Calculated properties

When the (0001) surface of Ni6Ag3Zn2In13 (space group P3m1) (slab: large) is calculated with BEEF-vdW, on RPBE's structures (remark: relaxed again to a volume 8% larger than its try's), the C adsorption energy (BEEF-vdW) is 4.11 eV, the CH3 adsorption energy (BEEF-vdW) is 0.83 eV and the BEEF-vdW adsorption energy difference E_ads(C) − E_ads(CH3) is 3.28 eV.
When the (201) surface of molybdenum iron boride Mo2FeB2 (space group P4/mbm, #127) (slab: large) is calculated with BEEF-vdW, on RPBE's structures, the C adsorption energy (BEEF-vdW) is 1.33 eV, the O adsorption energy (BEEF-vdW) is -1.23 eV and the E_ads(C) − E_ads(O) (BEEF-vdW) is 2.56 eV.
When the (0001) surface of Ni-Ag-Cd-In compound Ni6Ag3Cd2In13 (space group P-3m1, #164) is calculated with BEEF-vdW, on RPBE's structures (remark: relaxed again to a volume 8% larger than its try's), the C adsorption energy (BEEF-vdW) is 4.50 eV, the CH3 adsorption energy (BEEF-vdW) is 1.29 eV and the BEEF-vdW adsorption energy difference E_ads(C) − E_ads(CH3) is 3.21 eV.